{"compound": "AlTe", "space_group": "#166", "method": "vdW-DF2", "frequency of the lowest Γ-point optical mode (negative values denote imaginary frequencies) [cm⁻¹]": 49.55}
{"compound": "CdRb4P2", "space_group": "#166", "method": "optB88-vdW", "frequency of the lowest Γ-point optical mode (negative values denote imaginary frequencies) [cm⁻¹]": 37.83}
{"compound": "antifluorite Mg2Si", "system": "at 6 GPa", "method": "PET-MAD-S 1.6 (machine-learned potential)", "frequency of the lowest Γ-point optical mode (negative values denote imaginary frequencies) [cm⁻¹]": 303.4}
{"compound": "Zn2Ca2S3Se", "space_group": "#6", "method": "r²SCAN", "frequency of the lowest Γ-point optical mode (negative values denote imaginary frequencies) [cm⁻¹]": 45.17, "relative permittivity εr (electronic contribution, averaged over directions)": 4.766, "orientationally averaged refractive index in the long-wavelength limit": 2.183}
{"compound": "CdInLa2", "space_group": "#123", "method": "PBEsol", "frequency of the lowest Γ-point optical mode (negative values denote imaginary frequencies) [cm⁻¹]": 76.64}
{"compound": "NiMo", "space_group": "#51", "system": "+4.5% shear strain between [001] and [100]", "method": "PET-MAD-S 1.6 (machine-learned potential)", "frequency of the lowest Γ-point optical mode (negative values denote imaginary frequencies) [cm⁻¹]": 89.89}
{"compound": "Mo2W3Nb4", "space_group": "#164", "method": "HSE06", "frequency of the lowest Γ-point optical mode (negative values denote imaginary frequencies) [cm⁻¹]": 113.2}
{"compound": "Ga2Ni3Mn", "space_group": "#164", "system": "+1.5% biaxial strain in the (0001) plane, other dimensions held", "method": "PBEsol", "frequency of the lowest Γ-point optical mode (negative values denote imaginary frequencies) [cm⁻¹]": 90.26}
{"compound": "GaMgLi2", "space_group": "#225", "method": "vdW-DF-cx", "frequency of the lowest Γ-point optical mode (negative values denote imaginary frequencies) [cm⁻¹]": 147.9}
{"compound": "RhLaGe", "space_group": "#129", "method": "PBEsol", "frequency of the lowest Γ-point optical mode (negative values denote imaginary frequencies) [cm⁻¹]": 91.43, "ρab (phonon-limited, 300 K) [μΩ cm]": 59.15, "phonon-limited resistivity along the c axis at 300 K [μΩ cm]": 56.23, "EPC constant λ": 0.316, "300 K electron mean free path [nm]": 6.193}
{"compound": "NiRuNb2", "space_group": "#123", "method": "r²SCAN", "frequency of the lowest Γ-point optical mode (negative values denote imaginary frequencies) [cm⁻¹]": 124.9}
{"compound": "Ga2Na2O2SSe", "space_group": "#6", "system": "+2% biaxial strain in the (001) plane", "method": "PBEsol", "frequency of the lowest Γ-point optical mode (negative values denote imaginary frequencies) [cm⁻¹]": 71.80, "relative permittivity εr (electronic contribution, averaged over directions)": 4.084, "orientationally averaged refractive index in the long-wavelength limit": 2.021}